| formula | space group | system | theory | result | expt. |
|---|---|---|---|---|---|
| tetragonal ZrTa$_{2}$Zn | P4/nmm | spin-unpolarized | r2SCAN | theoretical density 11.71 g/cm³; atomization energy per atom 5.82 eV/atom; electronic density of states at the Fermi level N(E$_{F}$) 0.953 per eV per atom | - |
| monoclinic GaHf$_{3}$N$_{5}$ | C2/m | - | r2SCAN | theoretical density 10.01 g/cm³; energy relative to competing phases 83 meV/atom; atomization energy per atom 6.62 eV/atom | - |
| trigonal ScCr$_{2}$As$_{2}$ | P-3m1 | - | r2SCAN+rVV10 | theoretical density 5.74 g/cm³; energy relative to competing phases 55 meV/atom; atomization energy per atom 4.32 eV/atom; electronic density of states at the Fermi level N(E$_{F}$) 0.16 per eV per atom | - |
| rhombohedral KScO$_{2}$ | R-3m | - | r2SCAN | theoretical density 3.53 g/cm³; atomization energy per atom 5.66 eV/atom | density = 3.46 g/cm³ (α-NaFeO2 type, powder) |
| LaThN | P-3m1 | - | r2SCAN+rVV10 | theoretical density 8.73 g/cm³; atomization energy per atom 6.11 eV/atom | - |
| rhombohedral Co$_{3}$RuRh$_{2}$ | R32 | - | r2SCAN | theoretical density 10.61 g/cm³; atomization energy per atom 5.12 eV/atom; electronic density of states at the Fermi level N(E$_{F}$) 0.693 per eV per atom | - |
| AlSi3C3N | P3m1 | - | r2SCAN | theoretical density 3.23 g/cm³; energy relative to competing phases 30 meV/atom; atomization energy per atom 6.26 eV/atom | - |
| orthorhombic Y$_{4}$AgGa$_{3}$ | Imma | - | r2SCAN | theoretical density 5.78 g/cm³; energy relative to competing phases 15 meV/atom; atomization energy per atom 4.12 eV/atom; electronic density of states at the Fermi level N(E$_{F}$) 0.66 per eV per atom | - |
| monoclinic CaTi$_{2}$Te$_{5}$ | C2/m | - | r2SCAN | theoretical density 5.45 g/cm³; energy relative to competing phases 45 meV/atom; atomization energy per atom 3.91 eV/atom; electronic density of states at the Fermi level N(E$_{F}$) 0.26 per eV per atom | - |
| orthorhombic CmOI | Pmmn | - | r2SCAN+rVV10 | theoretical density 7.61 g/cm³; energy relative to competing phases 162 meV/atom; atomization energy per atom 5.53 eV/atom | - |
| AlVO4 | I-4 | - | r2SCAN | theoretical density 1.93 g/cm³; energy relative to competing phases 39 meV/atom; atomization energy per atom 6.09 eV/atom | - |
| orthorhombic Mg$_{2}$MnVO$_{4}$ | Pmma | - | r2SCAN+U | theoretical density 4.57 g/cm³ | - |
| triclinic Mn$_{2}$IrPd$_{3}$Zn$_{3}$ | P-1 | - | r2SCAN | theoretical density 10.77 g/cm³; energy relative to competing phases 35 meV/atom; atomization energy per atom 3.86 eV/atom; electronic density of states at the Fermi level N(E$_{F}$) 0.30 per eV per atom | - |
| cubic MgPt | P2$_{1}$3 | - | r2SCAN | theoretical density 11.37 g/cm³; atomization energy per atom 4.45 eV/atom; electronic density of states at the Fermi level N(E$_{F}$) 0.383 per eV per atom | - |
| LaFe2Si2 | I4/mmm | - | PBEsol | theoretical density 6.48 g/cm³; energy relative to competing phases -38 meV/atom; electronic density of states at the Fermi level N(E$_{F}$) 0.59 per eV per atom | - |
| monoclinic GeB$_{2}$Se$_{5}$ | C2/c | - | r2SCAN+rVV10 | theoretical density 4.02 g/cm³; energy relative to competing phases 101 meV/atom; atomization energy per atom 3.91 eV/atom | - |
| triclinic Ti$_{2}$FeCoSi | P1 | - | r2SCAN | theoretical density 6.05 g/cm³; energy relative to competing phases 96 meV/atom; atomization energy per atom 5.17 eV/atom; electronic density of states at the Fermi level N(E$_{F}$) 0.73 per eV per atom | - |
| orthorhombic Al$_{2}$ZrO$_{5}$ | Cmcm | - | r2SCAN | theoretical density 4.19 g/cm³; energy relative to competing phases 108 meV/atom; atomization energy per atom 6.75 eV/atom | - |
| NiCuSi2 | P-3m1 | - | r2SCAN | theoretical density 6.05 g/cm³; energy relative to competing phases 196 meV/atom; atomization energy per atom 4.56 eV/atom; electronic density of states at the Fermi level N(E$_{F}$) 0.38 per eV per atom | - |
| monoclinic BiVO$_{3}$ | P2$_{1}$/c | - | r2SCAN+U | theoretical density 8.51 g/cm³ | - |
| hexagonal YAl(BO$_{3}$)$_{2}$ | P6$_{3}$/m | - | r2SCAN | theoretical density 3.97 g/cm³; energy relative to competing phases 23 meV/atom; atomization energy per atom 6.87 eV/atom | - |
| tetragonal HfV$_{6}$Rh | P4/nmm | - | r2SCAN | theoretical density 8.40 g/cm³; energy relative to competing phases 45 meV/atom; atomization energy per atom 5.18 eV/atom; electronic density of states at the Fermi level N(E$_{F}$) 1.15 per eV per atom | - |
| hexagonal Na$_{2}$HgSn | P6$_{3}$/mmc | - | r2SCAN+rVV10 | theoretical density 5.72 g/cm³; energy relative to competing phases -22 meV/atom; atomization energy per atom 1.90 eV/atom; electronic density of states at the Fermi level N(E$_{F}$) 0.08 per eV per atom | - |
| orthorhombic CoSbO$_{2}$(PO$_{4}$) | Fddd | - | r2SCAN+U+rVV10 | theoretical density 4.97 g/cm³; energy relative to competing phases 103 meV/atom | - |